Computed values

We ran PBE+U on Ni3 O6 Sb1 [R3] and found that its formation energy is -1.42 eV/atom.
We ran MACE-MPA-0 (machine-learned potential) on TaCo2Sn [Fm-3m] and found that its formation energy is -0.14 eV/atom.
When Hf1 O6 Sn1 Sr2 [Fm-3m] is calculated with PBEsol, the formation energy is -2.85 eV/atom.
When Hf1 O8 Ru1 Ti2 [Pm] is calculated with PBEsol (remark: doubtful), the formation energy is -2.63 eV/atom.
We ran PBE+U on Cr1 Na1 O4 Si1 [P213] and found that its formation energy is -2.52 eV/atom.
We ran vdW-DF-cx on Ga2 Ge2 Te5 [P-3m1] (remark: doubtful: it includes the strain energy of another functional's geometry) and found that its formation energy is -0.16 eV/atom.
We ran MACE-MPA-0 (machine-learned potential) on Cl2 P2 Pt1 Zr1 [P2/m] and found that its formation energy is -0.56 eV/atom.
We ran r²SCAN on rutile SnO2 and found that its formation energy is -1.87 eV/atom. In experiments on SnO2 (P42/mnm), the formation enthalpy is -581 kJ/mol, or -2.01 eV/atom (cassiterite, 298 K).
We ran PET-OMat-S (machine-learned potential) on NiZnSn2 [P-3m1] and found that its formation energy is -0.15 eV/atom.
When Hg2Ga2SSe3 [P3m1] is calculated with LDA (remark: doubtful: it includes the strain energy of another functional's geometry), the formation energy is -0.20 eV/atom.
When Sr3HfTiO7 [I4mm] is calculated with MS2 (remark: doubtful: it includes the strain energy of another functional's geometry), the formation energy is -3.35 eV/atom.
When Na2 O1 [Pn-3m] is calculated with PBE, the formation energy is -0.96 eV/atom. In the lab, Na2 O1 (Fm-3m) shows a formation enthalpy of -414.22 kJ/mol, or -1.431 eV/atom (298.15 K).
We ran LDA on Cs1 Hf1 I6 Rb1 [F-43m] (remark: doubtful: it includes the strain energy of another functional's geometry) and found that its formation energy is -1.58 eV/atom.
We ran PET-MAD-S 1.6 (machine-learned potential) on Hg4 S1 Se3 [Cm] and found that its formation energy is -0.24 eV/atom.
We ran rSCAN on HfNbN2 [C2] (remark: doubtful: it includes the strain energy of another functional's geometry) and found that its formation energy is -1.64 eV/atom.
We ran PBE on Cu1 Ru1 [R-3m] (remark: doubtful: it includes the strain energy of another functional's geometry) and found that its formation energy is 0.31 eV/atom.
When MgGePb2N4 [Ama2] is calculated with LDA (remark: doubtful: it includes the strain energy of another functional's geometry), the formation energy is 0.01 eV/atom.
We ran PBE on Cr4SiSb2 [I4/mcm] and found that its formation energy is 0.06 eV/atom.
When Ge3 Hf1 O8 [C2/m] is calculated with TPSS (remark: doubtful: it includes the strain energy of another functional's geometry), the formation energy is -2.14 eV/atom.
When Au1 Fe1 Nd1 Si3 [P-6m2] is calculated with MACE-MPA-0 (machine-learned potential), the formation energy is -0.30 eV/atom.
When Ba1 O6 Sr1 Zr2 [Fm-3m] is calculated with PBE, the formation energy is -3.27 eV/atom.
When Ba2EuInP3 [Pnma] is calculated with PBE+U, the formation energy is -0.96 eV/atom.
When LaAlGa2S6 [P4/mmm] is calculated with SevenNet-l3i5 (machine-learned potential), the formation energy is -0.53 eV/atom.
When eta2-AlCu (input structure in space group C2/m) is calculated with LDA, the formation energy is -0.25 eV/atom. Experimentally, AlCu (C2/m) has a formation enthalpy of -39.9 kJ/mol (η2).
We ran PBE on Fe3NiP2 [Pmc21] and found that its formation energy is -0.49 eV/atom.
When Ca3 Sr1 [Pm-3m] is calculated with optB88-vdW, the formation energy is 0.02 eV/atom.
We ran PBE on cubic PbHfO3 (Pmmm initial structure) (remark: doubtful: it includes the strain energy of another functional's geometry) and found that its formation energy is -2.45 eV/atom.
We ran PET-OMat-S (machine-learned potential) on Al1 Ga3 In2 N6 [Pm] and found that its formation energy is -0.41 eV/atom.
When Re2 Se1 Te7 W2 [P3m1] is calculated with MACE-MPA-0 (machine-learned potential) (remark: doubtful: it includes the strain energy of another functional's geometry), the formation energy is 0.01 eV/atom.
We ran PET-OMat-S (machine-learned potential) on CrTiNbN3 [P-3m1] (P-3m1 order with 0% unlike pairs) and found that its formation energy is -1.04 eV/atom.
When Co3 Ni9 P7 Y2 [P-6] is calculated with PBE, the formation energy is -0.77 eV/atom.
We ran PBE+D3(BJ) on Bi1 Cd2 P1 Te6 [P31m] and found that its formation energy is -0.03 eV/atom.